Computed values

Within DLPNO-CCSD(T)/CBS//B3LYP-D4 plus ωB97M-V/SMD solvation with no outer waters and a literature proton hydration energy, the loss of H⁺ from the C9H8NO⁺ cation to give neutral C9H7NO in water (ligand, in any protonation state: 8-hydroxyquinolinate) (remark: the same calculation in ωB97M-V/SMD missed its lab check; the method's mean absolute error on like measurements is 3.2 log units) is found to have an acid ionization constant (pK_a) at 25 °C of 2.6.
the dissociation of [Cu(NH2OH)(H2O)3]⁺ into [Cu(NH2OH)(OH)], 2 H2O and H⁺ in aqueous solution (ligand, in any protonation state: hydroxylamine) was studied in r²SCAN-D4/SMD//B3LYP-D4 with 12 explicit outer waters (remark: the same calculation in ωB97M-V/SMD missed its lab check; the method's mean absolute error on like measurements is 2.6 log units), where its acid ionization constant (pK_a) at 25 °C equals 5.4.